Simulation summary

With r²SCAN, we obtain for Ti2TcFe [Fm-3m] an E_form of -0.37 eV atom⁻¹. With r²SCAN, we obtain for Gd15LuBi16O48 [R3] an E_form of -2.46 eV atom⁻¹. With r2SCANh, we obtain for Rb4LaBi(IO3)10 [C2, monoclinic] an E_form of -0.85 eV atom⁻¹. Calculations on Hg12Cd11VO24 [C2/m] with r2SCANh yield an E_form of -0.90 eV atom⁻¹. Calculations on Cd2AsCl2 [P21/c, monoclinic] with r2SCAN+rVV10 yield an E_form of -0.91 eV atom⁻¹. With r²SCAN, we obtain for V3MoRu2 [P-3m1] an E_form of -0.32 eV atom⁻¹. With revTPSS, we obtain for Mn3GaN [R-3m] an E_form of -0.36 eV atom⁻¹. Calculations on ZrSn15O32 [Fmmm, orthorhombic] with B3LYP yield an E_form of -1.78 eV atom⁻¹.